Computed values

Compound & Symmetry & System & Theory & Result \\
\hline
Pt2TeI2 & I-4m2, #119 & temperature: 300, doping: 19 & a constant relaxation time in r²SCAN with spin-orbit coupling & CRTA Seebeck coefficient α at 300 K for 10¹⁹ cm⁻³ electron doping -250 μV/K; Seebeck coefficient at 300 K and a hole concentration of 10¹⁹ cm⁻³ in the constant relaxation time approximation 465 μV/K \\
TiNiSi-type LaPtSn & - & - & r²SCAN & enthalpy of formation -1.15 eV atom⁻¹ \\
Zr5Os & Pmmn, #59 & - & r²SCAN+rVV10 & enthalpy of formation -0.17 eV atom⁻¹ \\
LuInSe2 & R-3m & - & r²SCAN+rVV10 & enthalpy of formation -1.44 eV atom⁻¹ \\
Ba2AsCl & P6_3/mmc, #194 & - & r²SCAN+rVV10 & volume 36.4 Å³/atom \\
TlPbTeI & Cmc2_1, #36 & - & r²SCAN+rVV10 & εs 56.5 \\
ScOCl & Cmcm, #63 & - & HSE06 & calculated lowest direct bandgap 6.03 eV \\
HgAlF4 & C2/m, #12 & - & HSE06 & calculated bandgap energy 4.48 eV \\
SmAuAs2 & P4/nmm, #129 & element: Au & r²SCAN, with a core hole & average Au 4f7/2 binding energy (core-hole method) 84.07 eV; ΔEB of Au 4f7/2 (max − min over sites) 0.00 eV \\
YTiO2N & P63/mmc & - & r²SCAN+rVV10 & enthalpy of formation -3.07 eV atom⁻¹ \\
LiPdZn2 & Fm-3m & - & r²SCAN & net magnetization 0.00 μB/atom \\
Pt2CuGa & I4/mmm & - & r²SCAN & net magnetization 0.00 μB/atom \\